Computed values

Q: What does DFT (PBEsol) give for ZrHf₃Si₄ (Pm)?
A: The density of states within about 0.4 eV of the Fermi energy is 0.276 states/eV per atom and the relative energy taking the Cmc21 atomic ordering with 40% unlike-species pairs as zero is 0.092 meV atom⁻¹.

Q: What does DFT (PBEsol) give for WMoIrO₉ (P4mm) (under 6 GPa pressure) (remark: doubtful: the average over energy may be far from the value at the Fermi level itself, and can even change the other way)?
A: The density of states within about 0.4 eV of the Fermi energy is 0.279 states/eV per atom.

Q: What does DFT (r2SCAN) give for Ta₂MoN₃ (P3)?
A: The density of states within about 0.4 eV of the Fermi energy is 0.396 states/eV per atom.

Q: What does DFT (PBEsol) give for TaNb₃O₈ (P2/m)?
A: The density of states within about 0.4 eV of the Fermi energy is 0.441 states/eV per atom.

Task: estimate the TPSS result for CdMgTe₂ (Pmmm) (constrained to the CdMnTe₂ lattice) (remark: doubtful).
Answer: density of states within about 0.4 eV of the Fermi energy 0.180 states/eV per atom

Task: estimate the DFT (PBEsol) result for LaFe₄P₁₂ (Im-3) (+1% equibiaxial strain in (001)) (remark: doubtful).
Answer: density of states within about 0.4 eV of the Fermi energy 0.295 states/eV per atom

Q: What does DFT (PBE) give for Hf₃Ni₂Si₃ (Cmcm) (+2% equibiaxial strain in (001))?
A: The density of states within about 0.4 eV of the Fermi energy is 0.480 states/eV per atom, the ΔE vs. the undeformed cell is 11.71 meV atom⁻¹ and the average of the two in-plane principal stresses (tension taken as positive) is 6.114 GPa.

Q: What does DFT-LDA give for Pt₃In₇ (Im-3m) (remark: doubtful)?
A: The density of states within about 0.4 eV of the Fermi energy is 0.273 states/eV per atom.

Q: What does DFT-LDA give for VMo₃S₆Se₂ (Pm) (remark: doubtful)?
A: The density of states within about 0.4 eV of the Fermi energy is 0.257 states/eV per atom.

Task: estimate the DFT (PBEsol) result for Ru₄Rh₂CoIrAl₈ (Cmmm).
Answer: density of states within about 0.4 eV of the Fermi energy 0.445 states/eV per atom

Task: estimate the DFT (PBEsol) result for Hf₂ZrCN₂ (C2).
Answer: density of states within about 0.4 eV of the Fermi energy 0.267 states/eV per atom

Task: estimate the DFT (PBEsol) result for W₂F₅ (C2/c) (constrained to the Cr₂F₅ lattice) (remark: doubtful: a missing or small moment may come from starting with too little spin, or none).
Answer: density of states within about 0.4 eV of the Fermi energy 1.090 states/eV per atom

Task: estimate the DFT (PBE) result for PbSi3C2Ge2 (Pm) (+2% uniaxial strain along [001]).
Answer: density of states within about 0.4 eV of the Fermi energy 0.202 states/eV per atom

Q: What does DFT-LDA give for RuCuAl₂ (Cmmm)?
A: The density of states within about 0.4 eV of the Fermi energy is 0.526 states/eV per atom.

Q: What does DFT (PBEsol) give for Hf5TiN6 (P4/mmm) (+1% uniaxial strain along [100])?
A: The density of states within about 0.4 eV of the Fermi energy is 0.334 states/eV per atom, the ΔE vs. the undeformed cell is 1.246 meV atom⁻¹ and the σ_uniaxial (tensile > 0) is 3.697 GPa.

Task: estimate the r2SCAN+rVV10 result for TiTaNb₂Ir₈ (R3m) (constrained to the TiTaNb₂Co₈ lattice).
Answer: density of states within about 0.4 eV of the Fermi energy 0.819 states/eV per atom